With HSE06 with spin–orbit coupling, we obtain for p-type carriers in Hf₃O₈Sr₂ (C2/m) a maximum PF/τ at 300 K of 12 ×10¹⁰ W/(m K² s), a maximum PF/τ at 600 K of 18 ×10¹⁰ W/(m K² s) and a maximum PF/τ at 900 K of 20 ×10¹⁰ W/(m K² s).